Calculated properties

We ran r2SCAN+rVV10//rev-vdW-DF2 on the reaction Ru(Cp)* → Ru(cyclo[CCHCHCHCH])* + H* on Ru(10-15) (remark: the same calculation in rev-vdW-DF2 missed its lab check; the barrier may be far too high, as the path may not begin at the reactant's lowest pose) and found that its E_a from the adsorbed reactant is 1.01 eV.
We ran HISS on amorphous gallium zinc oxide (Ga:Zn = 5:1 in atomic ratio) with interstitial oxygen (at a site where it rests at charge 0 as a peroxide ion, with O bonded to Ga at 1.90 Å, Ga at 2.23 Å, Zn at 2.36 Å, and O bonded to Ga at 1.96 Å, Ga at 2.08 Å) (remark: a learned potential made the glass; not checked against measurements, and a related check on crystals missed; one site in one model) and found that its charge-state transition level (0/-2) under the CBM is 2.27 eV and its charge-state transition level (0/-2) referenced to the VBM is 2.37 eV.